Calculated properties

## rock-salt SrO with 4 Mg for Sr in 16 formula units, one quasi-random cell, stress-free
HSE06 on r2SCAN+rVV10 geometries results
remark: not checked against measurements
energy relative to 0.75 rock-salt SrO + 0.25 rock-salt MgO: 303.8 meV per formula unit